{"compound": "Ta₃SbO₁₀", "space_group": "Pm, no. 6", "method": "PET-OMat-S+D3(BJ) (machine-learned potential)", "V/N [Å³/atom]": 14}
{"compound": "Pt₂AlO₄", "space_group": "Fd3̄m, no. 227", "method": "MACE-MPA-0 (machine-learned potential)", "V/N [Å³/atom]": 12}